Simulation summary

We ran r²SCAN+rVV10 shifted to the HSE06 gap on monoclinic Tl4PaS4 (space group C2/m) and found that its refractive index at 589 nm (at 8° from b) is 2.73, its refractive index at 589 nm (at 48° from c) is 2.79 and its refractive index at 589 nm (at 18° from a) is 2.84.

We ran r²SCAN on tetragonal Sr2Zn4Sn3Bi (space group P-4m2) and found that its interband ε2 (0.5 eV) is 30, its interband ε2 (0.75 eV) is 21, its interband ε2 (1 eV) is 16, its interband ε2 (1.25 eV) is 11, its interband ε2 (1.5 eV) is 13 and its interband ε2 (2 eV) is 29.

When monoclinic Ag3IrCl6F2 (space group C2/m) is calculated with r²SCAN, the energy of formation is -0.80 eV/atom.

When Mg3Pd2Cu (space group Cmmm) is calculated with r²SCAN, the shear modulus is 31.7 GPa, the Young's modulus is 85.5 GPa, the Poisson ratio is 0.35, the density is 6.20 g/cm³, the hydrostatic bulk modulus is 93.2 GPa and the universal anisotropy index is 4.6.

We ran r²SCAN+U shifted to the HSE06 gap on triclinic V2OF5 (space group P1) and found that its calculated onset above band gap is 0.06 eV, its onset of direct absorption at 10 per μm is 3.22 eV, its direct absorption at 589 nm is 0.00 per μm and its efficiency of an ideal solar cell 0.5 μm thick by direct absorption is 8.3 %.

When monoclinic NaUI6 (space group C2) is calculated with r²SCAN+U, the nearest neighbours (U–I) is 2.93 Å and the nearest neighbours (Na–I) is 3.16 Å.

When monoclinic Hf2Zr3TaN6 (space group C2/m) is calculated with r²SCAN, the absorption of a small sphere in water (400 to 700 nm) is 50 μm²/μm³ and the absorption of a small sphere in water (700 to 1350 nm) is 0.91 μm²/μm³.

We ran r²SCAN on monoclinic Be2Ge2AsP3 (space group C2) and found that its mean Bader charge (Be) is 1.59 e, its mean Bader charge (Ge) is 0.69 e, its mean Bader charge (As) is -1.00 e and its mean Bader charge (P) is -1.19 e.

We ran r²SCAN on Ba2Ta5O9 (space group P4/mmm) and found that its colour CIELAB (L*) is 61, its colour CIELAB (a*) is -2, its colour CIELAB (b*) is 4 and its colour CIELAB (C*) is 4.

When tetragonal Cs3P7 (space group P41) is calculated with r²SCAN, the r2SCAN gap without the coupling is 2.63 eV.

When rhombohedral La3Pt8Ga (space group R3m) is calculated with r²SCAN, the colour CIELAB (L*) is 78, the colour CIELAB (a*) is -2, the colour CIELAB (b*) is 1 and the colour CIELAB (C*) is 2.

When K2CdTl3 (space group Cm) is calculated with r²SCAN, the reflectance (450 nm) is 59 %, the reflectance (550 nm) is 53 %, the reflectance (633 nm) is 47 % and the reflectance (650 nm) is 47 %.

When monoclinic ZrPtSi3 (space group P2/m) is calculated with r²SCAN, the states at the Fermi level is 0.24 per eV per atom.

We ran r²SCAN + spin-orbit coupling on monoclinic Na3Sc2InSe6 (space group C2/m) and found that its valence spin splitting is 0.00 meV, its valence spin splitting coefficient α is 0.00 eV Å, its conduction spin splitting is 0.00 meV and its conduction spin splitting coefficient α is 0.00 eV Å.

We ran r²SCAN on tetragonal ScZr4Pd5 (space group P4/mmm) and found that its nearest neighbours (Sc–Pd) is 2.83 Å and its nearest neighbours (Zr–Pd) is 2.88 Å.

When hexagonal Y3Ge3Si2 (space group P-62m) is calculated with r²SCAN, the colour CIELAB (L*) is 79, the colour CIELAB (a*) is 0.00, the colour CIELAB (b*) is -2 and the colour CIELAB (C*) is 2.